DFT results

According to DFT-PBEsol, Ti4Pt4In2BiSb (space group I-4) (+4.5% uniaxial strain along [110], other dimensions held) has a frequency of the lowest Γ-point optical mode (negative values denote imaginary frequencies) of 64.82 cm^-1.
At the DFT-PBEsol level, CsRhSe₂ (space group R3̄m) shows a frequency of the lowest Γ-point optical mode (negative values denote imaginary frequencies) of 62.64 cm^-1.
At the DFT-PBEsol level, Sr₂HgO₂Cl₂ (space group C2/m) (+1% biaxial strain in the (001) plane) shows a frequency of the lowest Γ-point optical mode (negative values denote imaginary frequencies) of 55.73 cm^-1, a one-third of the trace of the high-frequency dielectric tensor of 3.576 and a direction-averaged n(0) of 1.891.
According to PET-OMat-S+D3(BJ) (machine-learned potential), YTeCl (space group P4/nmm) has a frequency of the lowest Γ-point optical mode (negative values denote imaginary frequencies) of 78.37 cm^-1, a Tr(κ_L)/3 at room temperature of 4.322 W/m·K, a κ_ph(300 K) perpendicular to the c axis of 4.901 W/m·K, a κ_L along the c axis at room temperature of 3.163 W/m·K and an isotropic average of the lattice thermal conductivity tensor at room temperature in the absence of isotopic disorder of 4.401 W/m·K.
According to DFT-HSE06, Ba₄O₃ (space group P4̄3m) (+3.6% biaxial strain in the (111) plane) has a frequency of the lowest Γ-point optical mode (negative values denote imaginary frequencies) of 77.46 cm^-1.
At the PET-OMat-S (machine-learned potential) level, TaRuCoCu (space group F4̄3m) shows a frequency of the lowest Γ-point optical mode (negative values denote imaginary frequencies) of 150.2 cm^-1.
At the HISS level, LuPd₂Ag (space group P4/mmm) (on the lattice of ScPd2Ag) shows a frequency of the lowest Γ-point optical mode (negative values denote imaginary frequencies) of 115.8 cm^-1.
According to MACE-MPA-0 (machine-learned potential), ordered Ge₀.₃₇₅Si₀.₆₂₅ (space group R3m) (on the lattice of Sn3Si5) has a frequency of the lowest Γ-point optical mode (negative values denote imaginary frequencies) of 61.19 cm^-1.
At the DFT-PBEsol level, Cd2HgBeS4 (space group Pmm2) shows a frequency of the lowest Γ-point optical mode (negative values denote imaginary frequencies) of 31.67 cm^-1.
At the DFT-r2SCAN level, Ca₂Ag₂SeTeF₂ (space group P4mm) shows a frequency of the lowest Γ-point optical mode (negative values denote imaginary frequencies) of 44.78 cm^-1.
According to DFT-PBEsol, TiVMo₂O₆ (space group R3) (+2.4% biaxial strain in the (0001) plane) (remark: doubtful: it relaxed to a cell whose proportions differ from the given one's by over 8%) has a frequency of the lowest Γ-point optical mode (negative values denote imaginary frequencies) of -55.13 cm^-1.
According to DFT-HSE06, KTlS (space group P3m1) has a frequency of the lowest Γ-point optical mode (negative values denote imaginary frequencies) of 79.61 cm^-1.
According to HISS, ordered Ta₀.₂₅Nb₀.₇₅Mo (space group Pmmm) has a frequency of the lowest Γ-point optical mode (negative values denote imaginary frequencies) of 87.59 cm^-1.
At the DFT-PBEsol level, ScPd₆Sb (space group P4/mmm) shows a frequency of the lowest Γ-point optical mode (negative values denote imaginary frequencies) of 54.98 cm^-1, a phonon contribution to the basal-plane electrical resistivity at room temperature of 24.85 μΩ·cm, a 300 K lattice-scattering resistivity along c of 29.49 μΩ·cm, an electron-phonon coupling constant λ of 0.236 and a mean free path of electrons at room temperature of 10.87 nm.
At the DFT-PBEsol level, RbCdSbBr₃Cl₃ (space group P1) (-0.8% uniaxial strain along [100]) shows a frequency of the lowest Γ-point optical mode (negative values denote imaginary frequencies) of 25.06 cm^-1, a one-third of the trace of the high-frequency dielectric tensor of 3.476 and a direction-averaged n(0) of 1.865.
At the DFT-HSE06 level, cobalt digermanide (space group Cmce) (+3% biaxial strain in the (100) plane) shows a frequency of the lowest Γ-point optical mode (negative values denote imaginary frequencies) of 109.1 cm^-1.
According to DFT-HSE06, TiCrSi₃C₅ (space group P3m1) has a frequency of the lowest Γ-point optical mode (negative values denote imaginary frequencies) of 88.25 cm^-1.
According to DFT-r2SCAN, ordered LaAg₃Al₀.₅Ga₁.₅ (space group P6̄m2) has a frequency of the lowest Γ-point optical mode (negative values denote imaginary frequencies) of 49.71 cm^-1.
At the DFT-HSE06 level, CdSiN₂ (space group I4̄2d) (+1.2% biaxial strain in the (001) plane) shows a frequency of the lowest Γ-point optical mode (negative values denote imaginary frequencies) of 127.1 cm^-1.
According to DFT-PBEsol, Pt₂Ag₃ (space group R3̄m) has a frequency of the lowest Γ-point optical mode (negative values denote imaginary frequencies) of 36.87 cm^-1.
At the GFN1-xTB (tight binding) level, 3R-NbS2 (space group R3m) (remark: doubtful: it relaxed to a cell whose proportions differ from the given one's by over 8%) shows a frequency of the lowest Γ-point optical mode (negative values denote imaginary frequencies) of 155.2 cm^-1.
At the DFT-PBEsol level, YTeI (space group P4/nmm) shows a frequency of the lowest Γ-point optical mode (negative values denote imaginary frequencies) of 22.53 cm^-1.
At the Stillinger-Weber (force field) level, Hg₆SSe₂Te₃ (space group P3m1) shows a frequency of the lowest Γ-point optical mode (negative values denote imaginary frequencies) of 19.66 cm^-1.
At the DFT-PBEsol level, K₂Li₄BiSb (space group Pmm2) shows a frequency of the lowest Γ-point optical mode (negative values denote imaginary frequencies) of 63.75 cm^-1.
At the PET-MAD-S 1.6 (machine-learned potential) level, ZnY₂ScC (space group P4/mmm) shows a frequency of the lowest Γ-point optical mode (negative values denote imaginary frequencies) of 69.65 cm^-1.
According to DFT-PBEsol, VPt₅ (space group P4/mmm) has a frequency of the lowest Γ-point optical mode (negative values denote imaginary frequencies) of 51.46 cm^-1.
According to MACE-MPA-0 (machine-learned potential), Ni2CuSb (space group Fm-3m) has a frequency of the lowest Γ-point optical mode (negative values denote imaginary frequencies) of 125.6 cm^-1.
According to DFT-r2SCAN, HfPbO4 (space group P-421m) has a frequency of the lowest Γ-point optical mode (negative values denote imaginary frequencies) of 77.02 cm^-1, a Tr(κ_L)/3 at room temperature of 16.17 W/m·K, a κ_ph(300 K) perpendicular to the c axis of 15.69 W/m·K, a κ_L along the c axis at room temperature of 17.14 W/m·K and an isotropic average of the lattice thermal conductivity tensor at room temperature in the absence of isotopic disorder of 16.23 W/m·K.
According to DFT-PBEsol, orthorhombic Cu2GeSe3 (space group Imm2) has a frequency of the lowest Γ-point optical mode (negative values denote imaginary frequencies) of 51.69 cm^-1.
According to vdW-DF-cx, HgScAu₂Si₂ (space group P6̄m2) has a frequency of the lowest Γ-point optical mode (negative values denote imaginary frequencies) of 82.74 cm^-1.
According to DFT-r2SCAN, TaTiMn₄ (space group F4̄3m) (remark: doubtful) has a frequency of the lowest Γ-point optical mode (negative values denote imaginary frequencies) of 160.0 cm^-1.
According to DFT-HSE06, CsRb₂AsF₆ (space group R3) has a frequency of the lowest Γ-point optical mode (negative values denote imaginary frequencies) of 58.29 cm^-1.